compound & space group & theory & average volume per atom [Å³ per atom] \\
\hline
Zr3Cu5 & Cmcm & r2SCAN meta-GGA & 15.9 \\
ZnCo$_3$Fe$_7$GeO$_{16}$ & No. 8 & r2SCAN+U & 10.7 \\
Mn$_2$O$_2$(SO$_4$) & No. 160 & r2SCAN+U & 13.8 \\
GeTc2O6 & C2/m & HSE06 hybrid DFT & 9.9 \\